DFT results

crystal  space group  case  functional  result
Zn2SeS  P-4m2  temperature: 300, grain: 20  Boltzmann equation in r2SCAN  r2SCAN BTE lattice thermal conductivity at 300 K, averaged over x, y and z 18.88 W m-1 K-1; smallest eigenvalue of the κL tensor at 300 K (r2SCAN-BTE) 17.03 W m-1 K-1; κL anisotropy (max/min) at 300 K from the r²SCAN phonon BTE 1.16; mean fractional phonon linewidth at T = 300 K from r²SCAN Boltzmann transport calculations 1.36 %; fractional contribution of intermode tunnelling to κph at T = 300 K from the phonon Boltzmann equation in r2SCAN 0.42 %; direction-averaged κL (r2SCAN, 300 K, 20 nm grains) 3.5 W m-1 K-1
LiAlSe2  P-4m2  temperature: 300, grain: 20  Boltzmann equation in r2SCAN+rVV10  r2SCAN BTE lattice thermal conductivity at 300 K, averaged over x, y and z 21.77 W m-1 K-1; smallest eigenvalue of the κL tensor at 300 K (r2SCAN-BTE) 9.37 W m-1 K-1; κL anisotropy (max/min) at 300 K from the r²SCAN phonon BTE 2.99; mean fractional phonon linewidth at T = 300 K from r²SCAN Boltzmann transport calculations 0.60 %; fractional contribution of intermode tunnelling to κph at T = 300 K from the phonon Boltzmann equation in r2SCAN 0.00 %; orientationally averaged lattice contribution to the thermal conductivity for a crystallite size of 20 nm at 300 K (vdW-corrected r2SCAN) 5.2 W m-1 K-1
Cd2ZnBe7Te10  #115  temperature: 300  Boltzmann equation in r2SCAN+rVV10  r2SCAN BTE lattice thermal conductivity at 300 K, averaged over x, y and z 8.16 W m-1 K-1; lattice thermal conductivity along the least conductive direction at 300 K (dispersion-corrected r2SCAN) 2.98 W m-1 K-1; r2SCAN+rVV10 anisotropy ratio (max/min) of the lattice thermal conductivity at 300 K 3.6; mean fractional phonon linewidth ⟨Γ/ω⟩ at T = 300 K from vdW-corrected r²SCAN 0.9 %; fractional contribution of intermode tunnelling to κph at T = 300 K from the phonon Boltzmann equation in r2SCAN 2.07 %
LiAgIn2Te4  #121  temperature: 300  Boltzmann equation in r2SCAN  r2SCAN BTE lattice thermal conductivity at 300 K, averaged over x, y and z 2.54 W m-1 K-1; smallest eigenvalue of the κL tensor at 300 K (r2SCAN-BTE) 2.03 W m-1 K-1; κL anisotropy (max/min) at 300 K from the r²SCAN phonon BTE 1.38; r2SCAN average phonon linewidth-to-frequency ratio at 300 K 2.2 %; fractional contribution of intermode tunnelling to κph at T = 300 K from the phonon Boltzmann equation in r2SCAN 2.53 %
pyrochlore La2Hf2O7  -  temperature: 300  Boltzmann equation in r2SCAN  r2SCAN BTE lattice thermal conductivity at 300 K, averaged over x, y and z 3.15 W m-1 K-1; smallest eigenvalue of the κL tensor at 300 K (r2SCAN-BTE) 3.15 W m-1 K-1; κL anisotropy (max/min) at 300 K from the r²SCAN phonon BTE 1.00; r2SCAN average phonon linewidth-to-frequency ratio at 300 K 4.1 %; relative coherence contribution to the lattice thermal conductivity at 300 K (r2SCAN) 19 %
CuAuGa2Te4  #7  temperature: 300  Boltzmann equation in r2SCAN  r2SCAN BTE lattice thermal conductivity at 300 K, averaged over x, y and z 1.15 W m-1 K-1; smallest eigenvalue of the κL tensor at 300 K (r2SCAN-BTE) 1.01 W m-1 K-1; κL anisotropy (max/min) at 300 K from the r²SCAN phonon BTE 1.28; mean fractional phonon linewidth at T = 300 K from r²SCAN Boltzmann transport calculations 3.73 %; fractional contribution of intermode tunnelling to κph at T = 300 K from the phonon Boltzmann equation in r2SCAN 9.67 %
ZnBe31O32  #156  temperature: 300  Boltzmann equation in r2SCAN  r2SCAN BTE lattice thermal conductivity at 300 K, averaged over x, y and z 91.42 W m-1 K-1; lowest directional κL at 300 K (r2SCAN) 60.4 W m-1 K-1; κL anisotropy (max/min) at 300 K from the r²SCAN phonon BTE 2.54; mean fractional phonon linewidth at T = 300 K from r²SCAN Boltzmann transport calculations 0.22 %
Li2MgS2  #164  temperature: 300, grain: 20  Boltzmann equation in r2SCAN  r2SCAN BTE lattice thermal conductivity at 300 K, averaged over x, y and z 6.31 W m-1 K-1; smallest eigenvalue of the κL tensor at 300 K (r2SCAN-BTE) 6.26 W m-1 K-1; κL anisotropy (max/min) at 300 K from the r²SCAN phonon BTE 1.02; mean fractional phonon linewidth at T = 300 K from r²SCAN Boltzmann transport calculations 1.99 %; fractional contribution of intermode tunnelling to κph at T = 300 K from the phonon Boltzmann equation in r2SCAN 3.74 %; direction-averaged κL (r2SCAN, 300 K, 20 nm grains) 3.5 W m-1 K-1